Simulation summary

formula  symmetry  system  functional  remark  result
hexagonal PtNi3  P63/mmc, No. 194  lithium substitutional on nickel (Li_{Ni}), 1 in 18  PBEsol  -  energy of substitution -0.47 eV
orthorhombic Cu2MnSiSe4  Pmn21, No. 31  bismuth substitutional on silicon (Bi_{Si}), 1 in 4  PET-OMat-S (machine-learned potential)  -  energy of substitution 0.96 eV
monoclinic Ga3Al3Sb2PAs3 (010) surface  Cm, No. 8  18.4 Å film  r²SCAN  -  E_vac − E_CBM 4.12 eV
HfFePd6  P63/mmc  neutral Hf vacancy, 32-atom cell, from the pure elements  PBEsol  -  formation enthalpy 4.65 eV
rhombohedral MgYPt4Al2  R-3m, No. 166  -  PET-OMat-S (machine-learned potential)  -  C44 49.62 GPa; ν_VRH 0.335; polycrystalline longitudinal sound velocity 4.038 km/s; aggregate shear-wave velocity VS 2.012 km/s; Debye temperature from elastic wave velocities 260.2 K
trigonal Zr2In9  P-3, No. 147  neutral vacant indium site (Va_{In}) (10-fold site), 33-atom cell, In-rich  r²SCAN  -  formation enthalpy 0.24 eV
TiNb2Ga2  -  (100) surface slab, about 14 Å thick (on the ordered crystal's own axes), with In for the outermost Ga  r²SCAN  doubtful  work function 4.07 eV
Mn2Ge  I4/mmm  (001) surface, 18.4 Å film  PBEsol+DMFT  -  largest screened d-shell local moment in the paramagnetic phase 2.477 μB; largest instantaneous d-shell magnetic moment 2.929 μB
Na2TiO3  C2/c  (001) surface, 10.0 Å film  r²SCAN  -  calculated smallest valence-to-conduction band gap at the same k-point 3.870 eV
tetragonal La6ZnIn  I4/mmm, No. 139  -  r²SCAN+SOC  -  D(E) averaged from about 0.2 eV below to about 0.2 eV above EF 1.211 states/eV per atom
tetragonal Sc2MoO6  I-42m, No. 121  -  r²SCAN  -  average volume per atom 12.2 A^3/atom
MgP2  Pna21  -  WC  doubtful: it includes the strain energy of another functional's geometry  E_f -0.37 eV atom⁻¹